Zr5NiZn4 (P4/mmm), +1.6% isotropic strain within the (001) plane / LDA (remark: doubtful: the average over energy may be far from the value at the Fermi level itself, and can even change the other way) / mean density of states in a window of roughly ±0.2 eV centred on E_F 0.795 states/eV per atom
CeIr3B (Pm-3m), -1.6% isotropic strain within the (001) plane / GGA-PBEsol (remark: doubtful) / mean density of states in a window of roughly ±0.2 eV centred on E_F 1.637 states/eV per atom